DFT results

Calculations on a Si vacancy with added 2 H near the interface of SiO2 on Si(001) (model 3) (3.4 Å into the Si from interface 1) with TASK (remark: one site in one model; one charge is only metastable; the same calculation in HSE06 missed its lab check) yield an E(-1/-2) − EV, with EV of Si of 1.26 eV.
Calculations on an O vacancy near the interface of Si4O5N2 on Si(001) (0.6 Å into the amorphous Si4O5N2 from interface 1, at a site bonded to 2 Si) with HSE06 (remark: one site in one model; one charge is only metastable; this method missed its lab check) yield an E(+2/+1) − EV, with EV of Si of -0.09 eV, a distance of the (+2/+1) trap level below EC of Si of 1.22 eV, a (+2/+1) charge transition level above the VBM of amorphous Si4O5N2 of 2.39 eV, a thermodynamic transition level (+2/+1), energy below the conduction band minimum of amorphous Si4O5N2 of 3.62 eV, an E(+2/0) − EV, with EV of Si of -0.36 eV and a distance of the (+2/0) trap level below EC of Si of 1.48 eV.
With HISS, we obtain for an O vacancy near an interface of the HfO2/SiO2/Si(110) stack (in amorphous HfO2, 2.9 Å from the first SiO2/HfO2 interface (interface 2), site coordinated by 4 Hf) (remark: one site in one model; one charge is only metastable; the glass itself may hold the carrier; the defect moves or rebonds away from this site; a nearby site is lower; a lower state of another sort isn't counted; a lower structure may be missing; the same calculation in HSE06 missed its lab check) an E(+2/0) − EV, with EV of Si of 2.30 eV.